Crystal  Space group  System  Method  Result
orthorhombic SZr3  Cmcm  P_S, site fraction 1/6  DFT-r2SCAN  lattice constant a 3.646 Å; lattice constant b 10.22 Å; lattice constant c 8.440 Å; mean distance from the doped site to its 9 nearest neighbours 2.769 Å; change in volume per atom 0.446 %
monoclinic AsGaIn2P2  Cm  Pb_In (next to 1 As and 3 P), site fraction 1/12  DFT-r2SCAN  lattice constant a 13.72 Å; lattice constant b 4.111 Å; lattice constant c 5.867 Å; mean distance from the doped site to its 4 nearest neighbours 2.722 Å; change in volume per atom 1.382 %
cubic CrNb3  Fm-3m  -  DFT-r2SCAN  lattice constant a 6.389 Å; density 8.423 g/cm³; mean distance to the nearest neighbour 2.766 Å; shortest distance between two atoms 2.766 Å
tetragonal AuCa2Cu3Ge4  P-4m2  -  DFT-r2SCAN  lattice constant a 4.186 Å; lattice constant c 10.28 Å
wurtzite InN  P6_3mc  Na_In, site fraction 1/24  DFT-r2SCAN  lattice constant a 3.554 Å; lattice constant c 5.733 Å; mean distance from the doped site to its 4 nearest neighbours 2.345 Å; change in volume per atom 0.613 %
ilmenite-type ZnSiO3  R-3  Au substituting for Zn, 1 in 8  DFT-r2SCAN  lattice constant a 4.766 Å; lattice constant c 14.04 Å; mean distance from the doped site to its 3 nearest neighbours 2.146 Å; change in volume per atom 2.723 %
monoclinic InPd  C2/m  Pb_In (next to 5 In and 6 Pd), site fraction 1/15  DFT-r2SCAN  lattice constant a 13.23 Å; lattice constant b 4.435 Å; lattice constant c 7.604 Å; mean distance from the doped site to its 11 nearest neighbours 3.063 Å; change in volume per atom 0.771 %
orthorhombic C3GeSi3Sn  Amm2  As_C (4-fold site), site fraction 1/12  DFT-r2SCAN  lattice constant a 3.400 Å; lattice constant b 6.976 Å; lattice constant c 9.857 Å; mean distance from the doped site to its 2 nearest neighbours 2.289 Å; change in volume per atom 4.238 %
rhombohedral ordered GaP0.25Sb0.75  R3m  Mg_Ga (site 1 of 4), site fraction 1/16  DFT-r2SCAN  lattice constant a 4.218 Å; lattice constant c 41.78 Å; mean distance from the doped site to its 4 nearest neighbours 2.651 Å; change in volume per atom 0.691 %
NaPbIrH6  F-43m  Sb substituting for Pb, 1 in 4  DFT-r2SCAN  lattice constant a 7.471 Å; change in volume per atom 1.427 %
rhombohedral IrKS2  R-3m  -  DFT-r2SCAN  lattice constant a 3.707 Å; lattice constant c 20.12 Å; density 6.145 g/cm³; mean distance to the nearest neighbour 2.585 Å; shortest distance between two atoms 2.415 Å
orthorhombic ordered AlP0.25As0.25Sb0.5  Amm2  Si_P, site fraction 1/4  DFT-r2SCAN  lattice constant a 4.154 Å; lattice constant b 8.329 Å; lattice constant c 11.81 Å; mean distance from the doped site to its 4 nearest neighbours 2.463 Å; change in volume per atom 0.725 %
HfPd6Ag  P4/mmm  -  DFT-r2SCAN  lattice constant a 3.975 Å; lattice constant c 7.939 Å
tetragonal SiS2  I-42d  Sb substituting for Si, 1 in 8  DFT-r2SCAN  lattice constant a 5.641 Å; lattice constant c 8.859 Å; mean distance from the doped site to its 4 nearest neighbours 2.501 Å; change in volume per atom 5.064 %
rhombohedral InS2Sb  R-3m  -  DFT-r2SCAN  lattice constant a 3.725 Å; lattice constant c 24.90 Å; density 5.005 g/cm³; mean distance to the nearest neighbour 2.624 Å; mean distance from Sb to its 2 nearest neighbours 2.680 Å
half-Heusler GeIrNb  -  -  DFT-r2SCAN  lattice constant a 5.987 Å
SnSi4C5  P3m1  Ga substituting for Si (site 1 of 4), 1 in 16  DFT-r2SCAN  lattice constant a 3.178 Å; lattice constant c 13.15 Å; mean distance from the doped site to its 4 nearest neighbours 2.026 Å; change in volume per atom 0.719 %
Hf3NbN4  R-3m  -  DFT-r2SCAN  lattice constant a 3.186 Å; lattice constant c 31.10 Å; density 12.47 g/cm³; mean distance to the nearest neighbour 2.236 Å; shortest distance between two atoms 2.210 Å
orthorhombic Ca2LaN4Ta  Pmn2_1  Si_N (site 3 of 3), site fraction 1/16  DFT-HSE06  lattice constant a 7.683 Å; lattice constant b 6.762 Å; lattice constant c 5.692 Å; mean distance from the doped site to its nearest neighbour 2.483 Å; change in volume per atom 4.942 %
rhombohedral LaPSY  R3m  Te_S, site fraction 1/7  DFT-r2SCAN  lattice constant a 4.114 Å; lattice constant c 20.39 Å; mean distance from the doped site to its 6 nearest neighbours 3.083 Å; change in volume per atom 2.419 %
tetragonal Cl2H2KV  P4/mmm  -  DFT-PBEsol  lattice constant a 3.619 Å; lattice constant c 8.065 Å; density 2.562 g/cm³; mean distance to the nearest neighbour 2.186 Å; mean distance from H to its 2 nearest neighbours 1.809 Å
rhombohedral FeGa  R-3m  Au_Fe (site 1 of 3), site fraction 1/13  DFT-PBEsol  lattice constant a 12.43 Å; lattice constant c 7.664 Å; mean distance from the doped site to its 12 nearest neighbours 2.593 Å; change in volume per atom 4.346 %
ZnC4H2O4  C2/c  -  DFT-PBEsol  lattice constant a 7.198 Å; lattice constant b 6.558 Å; lattice constant c 13.35 Å; β of the conventional cell 96.59 °
cubic ordered Hf0.5Ti0.5F3  Fm-3m  La_Hf, site fraction 1/4  DFT-PBEsol  lattice constant a 8.131 Å; mean distance from the doped site to its 6 nearest neighbours 2.290 Å; change in volume per atom -0.161 %